{"formula": "V₂CePbO₈", "sg": "I4̄m2, #119", "xc": "r2SCAN meta-GGA", "ε_s": 27}